{"formula": "LaCr6S8", "sg": "R-3", "xc": "r2SCAN", "lanthanum 5d density of states at the Fermi energy per eV per lanthanum atom": 0.058, "lanthanum 4f density of states at the Fermi energy per eV per lanthanum atom": 0.024, "chromium 3d density of states at the Fermi energy per eV per chromium atom": 0.33, "sulfur 3p density of states at the Fermi energy per eV per sulfur atom": 0.071}
{"formula": "Pd5Au7", "sg": "C2/m", "xc": "r2SCAN", "CIE L*": 81, "colour parameter a*": 0.00, "yellowness (b*)": 5, "CIELAB chroma C*": 5}
{"formula": "NiRh2Ir3", "sg": "C2/c", "xc": "r2SCAN", "average Bader charge of Ni [e]": 0.30, "average Bader charge of Rh [e]": 0.04, "average Bader charge of Ir [e]": -0.13}
{"formula": "ScCu8Au3", "sg": "P3m1", "xc": "r2SCAN", "intensity reflection coefficient at 450 nm [%]": 60, "intensity reflection coefficient at 550 nm [%]": 57, "intensity reflection coefficient at 633 nm [%]": 60, "intensity reflection coefficient at 650 nm [%]": 61}